DFT results

[PBE] Hg3SSe2 (I-4m2), on the lattice of Cd3SSe2 (remark: without LO-TO splitting): ω_max(Γ) = 227 1/cm